{"formula": "amorphous InGaZnO4 with a low mass density of 4.75 g cm⁻³", "case": "nearest metal to an H on metal at an O vacancy holding one H (charge +1)", "xc": "LAK on r2SCAN geometries", "remark": "such values missed their lab check; a learned potential made the glass; some sites include a lasting rearrangement of the glass", "⁷¹Ga nuclear quadrupole coupling constant C_Q (mean absolute value, 13 sites with Ga in that position) [MHz]": 16.6, "smallest magnitude of the ⁷¹Ga quadrupole coupling constant C_Q over 13 sites where the metal is Ga [MHz]": 8.1, "maximum absolute ⁷¹Ga quadrupolar coupling constant C_Q among 13 sites where that atom is Ga [MHz]": 22.1, "SD (1σ) of absolute ⁷¹Ga C_Q values (13 Ga sites) [MHz]": 4.0}
{"formula": "amorphous In-Ga-Zn oxide (In:Ga:Zn = 3:2:1)", "case": "O atom (bonded to 1 In, 1 Ga and 1 Zn; 1.48 Å from the defect) at interstitial H (charge -1; as a hydroxyl; nearest metals Ga at 2.3 Å, Zn at 2.6 Å, In at 2.7 Å, Ga at 2.7 Å and Ga at 3.0 Å)", "xc": "r²SCAN", "remark": "such values missed their lab check; a learned potential made the glass; it may ionize in a larger cell; metals trap two of the electrons, and in HSE06 such forms are almost never as stable as charge +1; the sign means little, as η is near 1", "NQCC C_Q for ¹⁷O [MHz]": -2.78, "quadrupolar asymmetry parameter η_Q": 0.99}
{"formula": "a-HfO2 (6.7 OH/nm²)", "case": "Zn atom (in C2H5Zn; bonded to C, and to 2 O of the surface) of the adsorbed product of the step O-H* + ZnEt2 → O-ZnEt* + C2H6, coverage 0.84 per nm²", "xc": "r2SCAN on r2SCAN+rVV10 geometries", "remark": "one small patch, and a learned potential made the glass; the product may have lower forms", "Bader atomic charge q(Zn) in the electronic ground state [e]": 1.02, "Bader charge on core-ionised Zn, counting the hole's positive charge [e]": 1.60, "screening electrons gained by the adsorbate with the core hole (Bader count, which overstates charge transfer)": 0.24}
{"formula": "a-In–Ga–Zn–O with cation ratio In:Ga:Zn = 3:1:1", "case": "O atom (bonded to 2 In and 1 Zn; 2.70 Å from the defect) at an O vacancy holding two H (charge 0; as two H on metals; the missing O was bonded to 3 In and 1 Zn; nearest metals In at 2.1 Å, In at 2.1 Å, Zn at 2.3 Å, In at 2.5 Å and Zn at 2.9 Å)", "xc": "LAK on r2SCAN geometries", "remark": "such values missed their lab check; a learned potential made the glass", "NQCC C_Q for ¹⁷O [MHz]": 5.18}
{"formula": "a free-standing (111) film of 6 cation layers cut from polar orthorhombic (Pca21) ZrO2", "case": "polar axis c, with 1 × (OH⁻ added on the positive face and H⁺ added on the negative face), doped with 2 N for O and 1 O vacancy per 46 Å² cell, dopants in the outermost cation layer at the polarization's positive face", "xc": "r2SCAN+rVV10", "remark": "not checked against measurements; includes a lasting rearrangement of the host", "shortest N–V_O distance [Å]": 3.18, "minimum distance between nitrogen atoms [Å]": 2.86, "shortest distance from O vacancy to N [Å]": 2.92, "average change in bond vectors far from the dopants [Å]": 0.00}
{"formula": "Rh", "sg": "Fm-3m, #225", "case": "cleavage through a sheet of Au on Rh sites in the (111) plane, 4.0 Au per nm² or 1 per 4 primitive cells of the plane, neutral cell, cut between atomic planes 2.19 Å apart", "xc": "PBEsol on rescaled r2SCAN geometries", "remark": "not checked against measurements; may be of another magnetic state", "change in work of separation per Au solute atom vs. the undoped crystal, without surface relaxation [eV]": -0.94, "maximum traction under rigid separation (estimated at the r2SCAN peak-traction opening) [GPa]": 33.4, "relative change in peak traction compared with the pure crystal, estimated at the r2SCAN peak opening [%]": -11.7}
{"formula": "subsurface interstitial N under the Si-terminated C49-TiSi2(021) surface", "case": "axes a < c < b, 1.2 N atoms/nm², most stable site up to 2.37 Å deep", "xc": "RPBE on rescaled rev-vdW-DF2 geometries", "remark": "the same calculation in rev-vdW-DF2 missed its lab check on pure metals; the real surface would probably be partly covered by its own adatoms", "energy change on absorbing one nitrogen atom from NH3 gas, leaving 3/2 H2 in the gas phase (negative if energy is released) [eV]": 1.67, "energy relative to the N adatom [eV]": 1.67}
{"formula": "corundum (Al2O3)", "case": "point defect P(i), charge +3", "xc": "HSE06 (partly with r2SCAN force constants) + T-matrix", "remark": "not checked against measurements; the defect's scattering is probably a little low; a charged defect's resonance can depend on the cell's size", "first (lowest) phonon-scattering resonance frequency, from phase shifts, whether sharp or broad [THz]": 6.1}
{"formula": "Ni", "case": "vacancy-assisted diffusion of substitutional tungsten on nickel sites, path: the lowest for long-range travel", "xc": "RPBE", "remark": "this method missed its lab check", "activation energy for migration under hydrostatic strain, volume change -1.5% [eV]": 1.296, "activation energy for migration under hydrostatic strain, volume change +1.5% [eV]": 1.316, "minimum hopping barrier among orientations at ε_biaxial = -2% in the (111) plane [eV]": 1.232, "minimum hopping barrier among orientations at ε_biaxial = +2% in the (111) plane [eV]": 1.268, "activation energy for migration in the most favorable orientation, uniaxially stressed along [100] to -1% strain [eV]": 1.261, "activation energy for migration in the most favorable orientation, uniaxially stressed along [100] to +1% strain [eV]": 1.228}
{"formula": "pristine Co(0001)", "case": "C atom (bonded to 3 H and N; one of 2 alike) of intact adsorbed HNMe2, coverage 1.19 per nm²", "xc": "r2SCAN ΔSCF on r2SCAN+rVV10 geometries", "remark": "not checked against measurements", "core-level C 1s binding-energy shift (relative to C bonded to 3 H and N in gaseous HNMe2, after adding the adsorbate-free surface's work function) [eV]": -0.72, "initial-state part of the C 1s shift (relative to C bonded to 3 H and N in gaseous HNMe2, after adding the adsorbate-free surface's work function) [eV]": 1.69, "final-state (screening) part of the C 1s shift (relative to C bonded to 3 H and N in gaseous HNMe2, after adding the adsorbate-free surface's work function) [eV]": -2.41}
{"formula": "elementary step CH2CC* → CH2* + C2* on Ti5Si3(0001) with mixed Si/Ti termination", "xc": "harmonic transition-state theory on rev-vdW-DF2", "remark": "this method missed its lab check on barriers; the program warned about an electronic state; an adsorbed atom has sunk below the surface", "log10 of the site-normalized backward rate constant in s⁻¹ at unit coverages, 300 °C": -12.5}
{"formula": "Al(EtCp)Cl2 adsorbed on Al-terminated NiAl(100)", "xc": "rev-vdW-DF2", "remark": "an adsorbate's ring lies on the surface, and has nearly left its metal", "shortest Al(adsorbate)–Al(surface) bond length [Å]": 2.58, "shortest adsorbate-to-substrate C–Al bond distance [Å]": 2.04, "shortest adsorbate-to-substrate Cl–Al bond distance [Å]": 2.37, "longest C–C bond in the adsorbed species [Å]": 1.59, "intramolecular Al–C bond length of the adsorbed species [Å]": 2.32, "length of the longest Al-Cl bond within the adsorbed species [Å]": 2.37}
{"formula": "[WF4(H2O)2](aq)", "case": "octahedral, triplet", "xc": "B3LYP-D4/C-PCM with 12 explicit outer waters", "⟨d(W–F)⟩ [Å]": 1.959, "average W–OH₂ bond length [Å]": 2.134, "number of solute–H···OH₂ hydrogen bonds to the outer waters": 4, "number of hydrogen bonds donated to the solute by outer-shell water molecules": 2}
{"formula": "a-In–Ga–Zn–O with cation ratio In:Ga:Zn = 2:3:1", "case": "O atom (bonded to 1 In, 1 Ga and 1 Zn; 3.21 Å from the defect) at interstitial H (charge -1; as a hydroxyl; nearest metals Zn at 2.4 Å, Zn at 2.5 Å, In at 2.6 Å, Ga at 2.9 Å and Ga at 3.3 Å)", "xc": "r²SCAN", "remark": "not checked against measurements; a learned potential made the glass; metals trap two of the electrons, and in HSE06 such forms are almost never as stable as charge +1; includes a lasting rearrangement of the glass; without the cell's charged background, about 0.2 eV higher per unit of positive charge; with the core hole its sign may differ", "initial-state O 1s core-level shift (CLS) from the mean O binding energy in the defect-free film [eV]": -0.92, "defect-induced initial-state shift in the O 1s binding energy of the same atom [eV]": -0.61}
{"formula": "amorphous SiO2 on an amorphous InGaZnO4 substrate (structural model 2)", "case": "O atom (bonded to 2 Si at 1.64 to 1.65 Å with an angle of 113°; 3.2 Å from the defect's centre; 5.2 Å into the amorphous SiO2 from the interface) at an O vacancy with added H (charge +1; 5.7 Å into the amorphous SiO2 from the interface) in a stack", "xc": "HSE06", "remark": "one small model of the interface", "O IAO charge (ground state) [e]": -0.91}
{"formula": "β-Si3N4(0001) with 6.0 NH2 and 6.0 NH per nm²", "case": "etch step (*N)SnF3 + HF(g) + H2O(g) → *NH + H2O(g) + SnF4(g) (HF breaking the last Sn-N back bond, with H2O as the proton's relay; once the site has reacted with 2 HF; Sn in place of the reacting Si atom; the site also has a dative bond to *NH; the site also has a dative bond to *NH2), 1.50 nm² cell", "xc": "r2SCAN+rVV10", "remark": "this method missed its lab check on barriers; a higher saddle may lie on the way; a proton is already shared or passed in the adsorbed state; the saddle covers only part of the step", "forward barrier from the adsorbed state [eV]": 1.48}
{"formula": "AlN(10-10) with coadsorbed OH (one on each surface Al) and H (one on each surface N)", "case": "etch step *Al + *OH + HCl(g) + H2O(g) → *Al-Cl + H2O(g) + H2O(g) (HCl turning OH into H2O, with H2O as the proton's relay), 0.93 nm² cell", "xc": "HSE06-D3(BJ)//r2SCAN+rVV10", "remark": "not checked against measurements; a higher saddle may lie on the way; the saddle covers only a later part of the step; the saddle covers only part of the step; the surface is metastable, as it has a lower form", "reverse energy barrier ΔE‡ relative to an intermediate [eV]": 0.66}
{"formula": "interstitial O near the interface of amorphous HfO2 on amorphous InGaZnO4", "case": "5.5 Å into the amorphous HfO2 from interface 2, bonded to 2 Hf + 1 O at charge +2, bonded to 3 Hf at charge -2", "xc": "r²SCAN", "remark": "one site in one model; the defect moves or rebonds away from this site; its depth differs with its charge; the same calculation in HSE06 missed its lab check", "U_eff (q = +1) [eV]": -0.17, "U_eff (q = 0) [eV]": 1.09}
{"formula": "In diffusion along the coincidence interface of Rh(111) with O-terminated α-quartz SiO2(0001)", "case": "matched at 13:4 surface cells, rotated by 13.9°, SiO2 strained by -1.5% and -1.5%", "xc": "RPBE", "remark": "the same calculation in r2SCAN missed its lab check; an idealized interface; metastable, as the host can rebuild around the defect; may depend on the cell's width", "activation energy for migration of the In interstitial or interstitialcy along [-101] [eV]": 1.27, "activation energy for migration of the In interstitial or interstitialcy along [1-21] [eV]": 1.27}
{"formula": "Al replacing Ni at the (111) twin boundary in NiSi with the MnP structure", "case": "substituting for Ni 1.3 Å from the boundary plane, one solute atom per 1.14 nm²", "xc": "r²SCAN", "remark": "not checked against measurements", "segregation energy relative to a substitutional site in bulk NiSi (negative = favorable segregation) [eV]": -0.73}
{"formula": "substitutionally Al-doped w-CdS (P6_3mc), Al on 6.25% of the Cd sites, 1.2×10²¹ cm⁻³", "case": "periodic array of neutral dopants, at the undoped r2SCAN+rVV10 lattice, no spin-orbit coupling", "xc": "HSE06 on r2SCAN geometries", "remark": "not checked against measurements", "impurity potential seen by electrons 0.85 eV from E_C at a crystal momentum transfer of 0.47 Å⁻¹ (rms matrix element × V_cell) [eV Å³]": 86}
{"formula": "indium-doped wurtzite Zn0.67Mg0.33O (8.33% of the cation sites) with 4.17% compensating cation vacancies", "case": "stress-free, one quasi-random Zn26Mg16In4O48 cell, uniform polarization reversal through the layered hexagonal structure", "xc": "LDA", "remark": "not checked against measurements", "barrier height for polarization switching [meV per formula unit]": 7.9, "energy of the polarization-reversed state with respect to the starting state, for a fixed dopant arrangement [meV per formula unit]": 1.1, "½ΔP on switching, c-axis component [μC cm⁻²]": 63.0}
{"formula": "clean TiN(100) surface", "case": "C atom (bonded to 3 H and F) of intact adsorbed CH3F, coverage 0.86 per nm²", "xc": "RPBE ΔSCF on r2SCAN+rVV10 geometries", "remark": "its lab check passed, but had no case like this; the hole is probably overscreened in this small cell", "C 1s core-level binding energy (CLBE, Fermi-level reference, aligned to one measured peak) [eV]": 287.95}
{"formula": "gaseous [GaH3]2", "case": "name: gallium trihydride dimer", "xc": "binary-encounter-Bethe (BEB) theory on G0W0 levels//ωB97X-D3(BJ)", "remark": "not checked against measurements", "electron ionization (EI) cross-section peak energy [eV]": 72}
{"formula": "free-standing rutile (P42/mnm) SnO2(110) slab with 6 cation layers", "case": "2×1 cell, bare, doped with 2 Al for Sn and 1 O vacancy per 43 Å² cell, dopants in the outermost cation layer", "xc": "r2SCAN on r2SCAN+rVV10 geometries", "remark": "the same calculation in r2SCAN+rVV10 missed its lab check", "ΔE_seg vs. mid-slab site (< 0 if segregation is favored) [eV per Al]": -0.287}
{"formula": "unpassivated clean GaAs(110) surface", "case": "reaction Si2H6(g) → SiH3* + SiH3* (dissociative adsorption; SiH3 goes to the Ga atom and SiH3 to the As atom) at two top atoms that face each other across a trough (bare Ga and bare As), 1.35 nm² cell", "xc": "rev-vdW-DF2//r2SCAN+rVV10", "remark": "not checked against measurements", "adsorption energy prior to reaction, negative for binding [eV]": -0.51, "reaction energy relative to the separated reactants [eV]": -0.27}
{"formula": "elementary step RuCl2(CO)3* → RuCl(CO)3* + Cl* on RuSi(110) (CsCl structure, Ru/Si termination) precovered with 4.1 I nm⁻²", "case": "0.97 nm² cell", "xc": "optB88-vdW//rev-vdW-DF2", "remark": "the same calculation in rev-vdW-DF2 missed its lab check on clean surfaces' barriers; any barrier to entering the layer is left out", "transition-state energy relative to the gas-phase reactant [eV]": -1.13}
{"formula": "Ru-for-Co substitution at the Si-terminated CoSi2(111) ∥ 2L graphene CSL interface", "case": "most stable site, one solute atom per 1.10 nm², matched at 3:7 surface cells, rotated by 10.9°, graphene strained by 0.1% and 0.1%", "xc": "r2SCAN+rVV10", "remark": "an idealized interface, with no sites tried inside the graphene", "smallest Ru-Si spacing around the Ru solute [Å]": 2.36, "Bader charge of solute Ru [e]": -1.34, "ruthenium solute atomic volume from Voronoi analysis [Å³]": 15.0}
{"formula": "grain boundary diffusion of Si along the Σ5 (310)[001] symmetric tilt grain boundary in fcc Ir", "xc": "r²SCAN", "remark": "this method missed its lab check", "E_m(Si_Ir–V_Ir) along [001] [eV]": 1.52, "E_m(Si_Ir–V_Ir) along [1-30] [eV]": 1.74, "activation energy for migration of the Si interstitial or interstitialcy along [001] [eV]": 2.02, "activation energy for migration of the Si interstitial or interstitialcy along [1-30] [eV]": 2.15}
{"formula": "amorphous ternary oxide containing indium and zinc in a mole ratio of 1 to 1", "case": "O atom (bonded to 3 In and 1 Zn; 3.04 Å from the defect) at an O vacancy holding one H (charge +1; as H on metal; the missing O was bonded to 1 In and 3 Zn; nearest metals Zn at 2.0 Å, In at 2.2 Å, Zn at 2.3 Å, In at 3.0 Å and Zn at 3.1 Å)", "xc": "r²SCAN", "remark": "such values missed their lab check; a learned potential made the glass; includes a lasting rearrangement of the glass", "NQCC C_Q for ¹⁷O [MHz]": 3.49, "quadrupolar asymmetry parameter η_Q": 0.28}
{"formula": "Si", "case": "Cr(i)–Zn(Si) center, net spin 4 μB at charge 0 and 5 μB at charge -1", "xc": "HISS", "remark": "such values missed their lab check", "structural relaxation energy of the q = 0 state from the atomic positions of the q = -1 state [eV]": 0.10, "S (q = 0, from the q = -1 geometry)": 4.7, "accepting-mode phonon energy ħΩ for charge state 0, along the 0/-1 configuration coordinate [meV]": 21, "structural relaxation energy of the q = -1 state from the atomic positions of the q = 0 state [eV]": 0.10, "S (q = -1, from the q = 0 geometry)": 4.7, "accepting-mode phonon energy ħΩ for charge state -1, along the 0/-1 configuration coordinate [meV]": 21}
{"formula": "gaseous Ni(SiClF2)Cl", "xc": "ωB97X-D3(BJ)", "dipole moment [D]": 3.05}